Computed values

| crystal | case | theory | remark | result |
|---|---|---|---|---|
| amorphous In-Ga-Zn oxide (In:Ga:Zn = 1:3:2) | O atom (bonded to 2 In, 1 Ga and 1 Zn; 3.81 Å from the defect) at interstitial H (charge +1; as a hydroxyl; nearest metals Ga at 2.4 Å, In at 2.7 Å, In at 2.7 Å, Ga at 3.0 Å and Zn at 3.3 Å) | r2SCAN | not checked against measurements; a learned potential made the glass; without the cell's charged background, about 0.2 eV higher per unit of positive charge; with the core hole its sign may differ | initial-state oxygen 1s core-electron binding energy minus its mean value in the film without defects 0.49 eV; O 1s BE shift (initial state only, same atom, defective minus pristine) 0.39 eV |
| clean (001)-oriented C54 TiSi2 surface | F atom (bonded to Si of the surface) of reacted NF3 (split into N (on Si and Ti), F (on Si) and 2 × F (on Ti)), θ = 0.64 nm⁻² | r2SCAN ΔSCF on r2SCAN+rVV10 geometries | its lab check passed, but had no case like this; the thin slab distorts; the surface is metastable, as it has a lower form; other products may be lower | F 1s binding energy (referenced to the Fermi level, calibrated to one measured line) 685.45 eV |
| GaCl⁻ + H2O channel of dissociative attachment to GaCl(OH2) in the gas phase | - | CCSD(T)//ωB97X-D3(BJ) | not checked against measurements | thermodynamic threshold energy at 0 K 0.08 eV |
| amorphous InGaZnO4 of low density (5.53 g/cm³) | Zn atom (neighbours O at 1.93, 1.93, 2.15 and 2.27 Å; H at 1.80 Å; nearest metal Zn at 2.96 Å; 1.8 Å from the defect) at interstitial H (charge 0; as H on metal; nearest metals Zn at 1.8 Å, Zn at 1.8 Å, Zn at 2.5 Å, Zn at 2.6 Å and Ga at 2.8 Å) | r2SCAN | a learned potential made the glass; the structure isn't a minimum in HSE06; this form is never the stable one in HSE06 | s-orbital spin population in the atom's PAW sphere -0.005 electrons; atomic p spin population (PAW sphere) 0.018 electrons; d component of the site-projected spin magnetisation (PAW sphere) 0.045 electrons |
| gas-phase dissociative ionization e⁻ + AlMe(dmae) → Al(dmae)⁺ + CH3 + 2 e⁻ | dmae: 2-dimethylaminoethoxo | ωB97M-V//ωB97X-D3(BJ) | not checked against measurements | thermodynamic threshold energy at 0 K 8.55 eV |
| the gas-phase reaction AlMe2(OPh) → AlMe2 + OPh | - | PBE0-D3(BJ) | not checked against measurements | BDE_298 404.7 kJ/mol; ΔS of reaction at T = 298 K and p = 1 bar 167 J/(mol K) |
| amorphous Ga-Zn oxide (Ga:Zn = 2:1) | Ga atom (bonded to 4 O; 2.37 Å from the defect) at interstitial H (charge -1; as a hydroxyl; nearest metals Ga at 2.4 Å, Zn at 2.4 Å, Ga at 2.7 Å, Ga at 2.9 Å and Ga at 2.9 Å) | r2SCAN | such values missed their lab check; a learned potential made the glass; metals trap two of the electrons, and in HSE06 such forms are almost never as stable as charge +1; includes a lasting rearrangement of the glass | C_Q (e²qQ/h) of ⁷¹Ga 16.6 MHz; η (EFG) 0.78 |
| gas-phase EI fragmentation NH2Br + e⁻ → [NH2]⁺ + Br + 2e⁻ | - | r2SCAN-D4//ωB97X-D3(BJ) | not checked against measurements | thermodynamic threshold energy at 0 K 13.14 eV |